DFT results

We ran r2SCAN on Sc2PtAuGa4 (Amm2) and found that its permittivity at 633 nm (ε1) is 3.9 and its permittivity at 633 nm (ε2) is 25.
When MnCu4 (I4/m) is calculated with r2SCAN, the quadrupole coupling size (Cu) is 3.86 MHz and the highest NQR line (Cu) is 1.99 MHz.
When Ti4CuGaC2 (P-6m2) is calculated with r2SCAN, the reflectance (450 nm) is 46 %, the reflectance (550 nm) is 46 %, the reflectance (633 nm) is 43 % and the reflectance (650 nm) is 44 %.
We ran r2SCAN on Sc<sub>2</sub>NiP (P2<sub>1</sub>/m) and found that its formation energy is -1.1 eV per atom.